Calculated properties

formula, space group, theory, result
Ag6CdF12, "R-3, No. 148", DFT-r2SCAN, site moments (Ag) 0.41 μB
Ba3SnN, "Pm-3m, No. 221", r2SCAN+rVV10, site moments (Sn) 0.24 μB; site moments (N) 0.33 μB
MoMn2Pt9, "P4/mmm, No. 123", DFT-r2SCAN, site moments (Mo) 0.65 μB; site moments (Mn) 4.15 μB
La4InSb2, "I-42d, No. 122", r2SCAN+rVV10, site moments (La) 0.07 μB
La4MnSi3O13, P63, r2SCAN+U, site moments (Mn) 4.34 μB
RbLiMoCl6, "C2, No. 5", r2SCAN+U+rVV10, site moments (Mo) 1.44 μB
Li2CrF6, "P2_1/c, No. 14", r2SCAN+U, site moments (Cr) 1.64 μB
Ce4PuN5, I4/mmm, DFT-r2SCAN, site moments (Pu) 4.37 μB
ZrNiRu2B, "P4/mmm, No. 123", DFT-r2SCAN, site moments (Zr) -0.08 μB; site moments (Ni) 0.38 μB; site moments (Ru) 0.31 μB
Na2AmSe3, "C2/m, No. 12", r2SCAN+rVV10, site moments (Am) 5.70 μB
Mn2FeNi, "I-4m2, No. 119", DFT-r2SCAN, site moments (Fe) 2.66 μB; site moments (Ni) 0.46 μB
Ag2PbAuCl8, "P2/m, No. 10", r2SCAN+rVV10, site moments (Ag) 0.20 μB; site moments (Au) 0.05 μB
AmAt2·2H2O, C2/c, DFT-r2SCAN, site moments (Am) 6.52 μB
Sr5InAl2, I4/mcm, DFT-r2SCAN, site moments (In) -0.17 μB
Sc2ZrCo5B2, "P4/mbm, No. 127", DFT-r2SCAN, site moments (Sc) -0.03 μB
ScNi15Ge4, P4/mmm, DFT-r2SCAN, site moments (Sc) -0.04 μB
V6CoIr5, "C2/m, No. 12", DFT-r2SCAN, site moments (Co) 1.28 μB
RbTl3Mn2Cl9, P-3m1, r2SCAN+U+rVV10, site moments (Mn) 4.14 μB
CrNb2S6, "C2/m, No. 12", r2SCAN+rVV10, site moments (Cr) 2.52 μB; site moments (Nb) -0.07 μB
MgMnTaO6, "P4_2nm, No. 102", r2SCAN+U, site moments (Mn) 2.52 μB; site moments (Ta) 0.03 μB
MnNpO4, "Cmmm, No. 65", r2SCAN+U, site moments (Mn) 3.77 μB; site moments (Np) 1.52 μB
Cs2Mn(SeO4)2·6H2O, P21/c, r2SCAN+U, site moments (Mn) 4.29 μB
FeV2Se4, "Cm, No. 8", DFT-r2SCAN, site moments (Fe) 3.47 μB
MnTi2S6, "P-3m1, No. 164", r2SCAN+rVV10, site moments (Mn) 3.04 μB